{"compound": "Ga₂AuLa", "space_group": "Cmcm, #63", "method": "r²SCAN", "imaginary part of the dielectric constant due to interband transitions at 3 eV": 12, "imaginary part of the dielectric constant due to interband transitions at 5 eV": 8.1}
{"compound": "PtPd₂Hf", "space_group": "Cmcm, #63", "method": "r²SCAN", "imaginary part of the dielectric constant due to interband transitions at 0.5 eV": 12, "imaginary part of the dielectric constant due to interband transitions at 0.75 eV": 13, "imaginary part of the dielectric constant due to interband transitions at 1 eV": 21, "imaginary part of the dielectric constant due to interband transitions at 1.25 eV": 27, "imaginary part of the dielectric constant due to interband transitions at 1.5 eV": 26, "imaginary part of the dielectric constant due to interband transitions at 2 eV": 24}
{"compound": "HfPdPtZn", "space_group": "I-4m2", "method": "r²SCAN", "imaginary part of the dielectric constant due to interband transitions at 3 eV": 15, "imaginary part of the dielectric constant due to interband transitions at 5 eV": 11}
{"compound": "Hf₄GePN₂", "space_group": "P6̄m2, #187", "method": "r²SCAN", "imaginary part of the dielectric constant due to interband transitions at 0.5 eV": 42, "imaginary part of the dielectric constant due to interband transitions at 0.75 eV": 42, "imaginary part of the dielectric constant due to interband transitions at 1 eV": 35, "imaginary part of the dielectric constant due to interband transitions at 1.25 eV": 32, "imaginary part of the dielectric constant due to interband transitions at 1.5 eV": 27, "imaginary part of the dielectric constant due to interband transitions at 2 eV": 21}
{"compound": "RhWTaTi", "space_group": "F4̄3m, #216", "method": "r²SCAN", "imaginary part of the dielectric constant due to interband transitions at 3 eV": 23, "imaginary part of the dielectric constant due to interband transitions at 5 eV": 13}
{"compound": "Sn₂Mn₂Ba", "space_group": "I4/mmm, #139", "method": "r²SCAN", "imaginary part of the dielectric constant due to interband transitions at 0.5 eV": 16, "imaginary part of the dielectric constant due to interband transitions at 0.75 eV": 12, "imaginary part of the dielectric constant due to interband transitions at 1 eV": 12, "imaginary part of the dielectric constant due to interband transitions at 1.25 eV": 13, "imaginary part of the dielectric constant due to interband transitions at 1.5 eV": 18, "imaginary part of the dielectric constant due to interband transitions at 2 eV": 19}
{"compound": "Mg2CuGa2", "space_group": "C2/m", "method": "r²SCAN", "imaginary part of the dielectric constant due to interband transitions at 3 eV": 16, "imaginary part of the dielectric constant due to interband transitions at 5 eV": 3.4}
{"compound": "GaAgMg", "space_group": "Pmma, #51", "method": "r²SCAN", "imaginary part of the dielectric constant due to interband transitions at 0.5 eV": 96, "imaginary part of the dielectric constant due to interband transitions at 0.75 eV": 55, "imaginary part of the dielectric constant due to interband transitions at 1 eV": 33, "imaginary part of the dielectric constant due to interband transitions at 1.25 eV": 20, "imaginary part of the dielectric constant due to interband transitions at 1.5 eV": 18, "imaginary part of the dielectric constant due to interband transitions at 2 eV": 25}
{"compound": "ScTe", "space_group": "P63/mmc", "method": "r²SCAN", "imaginary part of the dielectric constant due to interband transitions at 3 eV": 4.4, "imaginary part of the dielectric constant due to interband transitions at 5 eV": 8.0}
{"compound": "PdNi₄La₂Ge₃", "space_group": "P4̄m2, #115", "method": "r²SCAN", "imaginary part of the dielectric constant due to interband transitions at 3 eV": 9.3, "imaginary part of the dielectric constant due to interband transitions at 5 eV": 7.6}
{"compound": "Ga₇Mg₃", "space_group": "C2/m, #12", "method": "r²SCAN", "imaginary part of the dielectric constant due to interband transitions at 3 eV": 7.9, "imaginary part of the dielectric constant due to interband transitions at 5 eV": 1.8}
{"compound": "Ta4W3Al", "space_group": "Pmmm", "method": "r²SCAN", "imaginary part of the dielectric constant due to interband transitions at 0.5 eV": 57, "imaginary part of the dielectric constant due to interband transitions at 0.75 eV": 41, "imaginary part of the dielectric constant due to interband transitions at 1 eV": 33, "imaginary part of the dielectric constant due to interband transitions at 1.25 eV": 34, "imaginary part of the dielectric constant due to interband transitions at 1.5 eV": 38, "imaginary part of the dielectric constant due to interband transitions at 2 eV": 32}
{"compound": "Pt₂IrRh", "space_group": "P4/nmm, #129", "method": "r²SCAN", "imaginary part of the dielectric constant due to interband transitions at 3 eV": 14, "imaginary part of the dielectric constant due to interband transitions at 5 eV": 4.1}
{"compound": "Zn₃La₂Ge₆", "space_group": "Cmcm, #63", "method": "r²SCAN", "imaginary part of the dielectric constant due to interband transitions at 3 eV": 24, "imaginary part of the dielectric constant due to interband transitions at 5 eV": 9.3}
{"compound": "GaRh₅Mg₄", "space_group": "P4/mmm, #123", "method": "r²SCAN", "imaginary part of the dielectric constant due to interband transitions at 0.5 eV": 36, "imaginary part of the dielectric constant due to interband transitions at 0.75 eV": 24, "imaginary part of the dielectric constant due to interband transitions at 1 eV": 19, "imaginary part of the dielectric constant due to interband transitions at 1.25 eV": 13, "imaginary part of the dielectric constant due to interband transitions at 1.5 eV": 12, "imaginary part of the dielectric constant due to interband transitions at 2 eV": 12}
{"compound": "WPd2Pt", "space_group": "P4mm", "method": "r²SCAN", "imaginary part of the dielectric constant due to interband transitions at 3 eV": 19, "imaginary part of the dielectric constant due to interband transitions at 5 eV": 6.9}